Computed values

When Li2MgSnY2 (space group P-6m2, no. 187) is calculated with revPBE, the formation energy from the elements is -0.26 eV per atom.